Computed values

PBEsol predicts that a (001) film of Ta4Au (about 11 Å thick ({110} on the underlying cubic axes), with Mo for the outermost Ta) has a DOS within ~0.2 eV of E$_F$ of 0.849 states/eV per atom.
optB86b-vdW predicts that Pb3 S1 Se2 (11$\bar{2}$0) (P$\bar{3}$m1, no. 164) (4.3 Å slab) has an ionization energy of 4.9 eV.